With HSE06, we obtain for CaN₂ (I4/mmm, No. 139) a theoretical least direct gap of 1.59 eV.
Calculations on AmBi₆O₁₂ (R3̄, No. 148) with HSE06 yield a theoretical least direct gap of 1.16 eV.
Calculations on K2MnAuBr6 (I4/m) with HSE06 yield a theoretical least direct gap of 1.11 eV and a theoretical band gap with spin-orbit coupling of 0.94 eV.
With r2SCAN, we obtain for Ag₂YSbS₄ (P2/m, No. 10) a theoretical least direct gap of 1.21 eV and a theoretical band gap with spin-orbit coupling of 0.47 eV.
With HSE06, we obtain for SnH₅C₂PO₃ (Cc, No. 9) a theoretical least direct gap of 5.14 eV, a theoretical band gap with spin-orbit coupling of 5.05 eV and a theoretical least direct gap with spin-orbit coupling of 5.12 eV.
Calculations on Ga2GeO5 (Pnnm) with HSE06 yield a theoretical least direct gap of 4.48 eV and a theoretical band gap with spin-orbit coupling of 4.48 eV.
With HSE06, we obtain for TiCa₄N₄ (P1̄, No. 2) a theoretical least direct gap of 2.63 eV and a theoretical band gap with spin-orbit coupling of 2.48 eV.
Calculations on C20H22Ag2F12O4S4 (P-1) with HSE06 yield a theoretical least direct gap of 3.74 eV and a theoretical band gap with spin-orbit coupling of 3.72 eV.
With HSE06, we obtain for NaHgF3 (P213) a theoretical least direct gap of 3.49 eV, a theoretical band gap with spin-orbit coupling of 3.06 eV and a theoretical least direct gap with spin-orbit coupling of 3.35 eV.
With HSE06, we obtain for In7S10 (R32) a theoretical least direct gap of 2.72 eV and a theoretical band gap with spin-orbit coupling of 2.66 eV.
With HSE06, we obtain for Na2Cl3F6 (C2/c) a theoretical least direct gap of 0.36 eV.
With HSE06, we obtain for CeYTe3 (Cmcm) a theoretical least direct gap of 1.16 eV.
With r2SCAN+rVV10, we obtain for Lu₃SCl₇ (P3m1, No. 156) a theoretical least direct gap of 4.12 eV.
Calculations on MgAgF₆ (P1̄, No. 2) with HSE06 yield a theoretical least direct gap of 2.10 eV.
With r2SCAN+U, we obtain for CoSrSbO₅ (C2/c, No. 15) a theoretical least direct gap of 1.73 eV and a theoretical band gap with spin-orbit coupling of 1.66 eV.
With HSE06, we obtain for Cu₃YS₃ (P3̄1m, No. 162) a theoretical least direct gap of 2.51 eV and a theoretical band gap with spin-orbit coupling of 2.24 eV. In experiments on Cu3YS3 (trigonal, P-3), the band gap is 1.78 eV (conductivity).
Calculations on Zn₂O₂F₄ (Cm, No. 8) with HSE06 yield a theoretical least direct gap of 4.82 eV.
With HSE06, we obtain for MnSr₂As₂ (Ibam, No. 72) a theoretical least direct gap of 1.81 eV.
Calculations on RaMnS3 (P63/mmc) with HSE06 yield a theoretical least direct gap of 0.78 eV and a theoretical band gap with spin-orbit coupling of 0.78 eV.
With HSE06, we obtain for Mo₂TlRbO₈ (P3̄m1, No. 164) a theoretical least direct gap of 4.72 eV, a theoretical band gap with spin-orbit coupling of 4.73 eV and a theoretical least direct gap with spin-orbit coupling of 4.73 eV.
Calculations on Rb2NiMnBr6 (Fm-3m) with r2SCAN+U+rVV10 yield a theoretical least direct gap of 1.86 eV.
Calculations on MoYSr₂O₆ (C2/m, No. 12) with HSE06 yield a theoretical least direct gap of 1.53 eV.
Calculations on Ni₂Se₂O₇ (Cm, No. 8) with HSE06 yield a theoretical least direct gap of 4.97 eV.
With r2SCAN, we obtain for PtLa₂KO₅ (P4/mbm, No. 127) a theoretical least direct gap of 0.12 eV and a theoretical band gap with spin-orbit coupling of 0.19 eV.
With r2SCAN, we obtain for CuCd2(AsO4)2 (P-1) a theoretical least direct gap of 1.89 eV.
Calculations on RbKCdO2 (I4mm) with HSE06 yield a theoretical least direct gap of 3.04 eV and a theoretical band gap with spin-orbit coupling of 3.01 eV.
With r2SCAN, we obtain for TbCs₃F₆ (Fm3̄m, No. 225) (remark: 4f levels left out) a theoretical least direct gap of 6.59 eV.
With HSE06, we obtain for TaZnAcO₅ (C2/c, No. 15) a theoretical least direct gap of 5.17 eV, a theoretical band gap with spin-orbit coupling of 5.08 eV and a theoretical least direct gap with spin-orbit coupling of 5.08 eV.
With HSE06, we obtain for KCdZn₂B₂O₆F (P3̄1c, No. 163) a theoretical least direct gap of 5.02 eV and a theoretical band gap with spin-orbit coupling of 4.64 eV.
Calculations on C₁₇H₁₂Cl₂FeO (P1̄, No. 2) with HSE06 yield a theoretical least direct gap of 3.31 eV and a theoretical band gap with spin-orbit coupling of 3.28 eV.
Calculations on Cs2Se4S (P-1) with HSE06 yield a theoretical least direct gap of 1.50 eV and a theoretical band gap with spin-orbit coupling of 1.46 eV.
With r2SCAN+rVV10, we obtain for TaTl₂RbI₈ (P2/m, No. 10) a theoretical least direct gap of 0.67 eV and a theoretical band gap with spin-orbit coupling of 0.56 eV.